At the r²SCAN level, ScTiPt2 in P4/mmm (on the lattice of ScTiNi2) shows an average distance from each atom to its closest neighbor of 2.641 Å and a ⟨d_NN⟩ (Pt site, 13-fold coordination) of 2.805 Å.

At the M06-SX level, WHfSe3Te in P3m1, trigonal (cell parameters taken from WTiSe3Te) shows a DOS near E_F (about ±0.4 eV) of 0.237 states/eV per atom.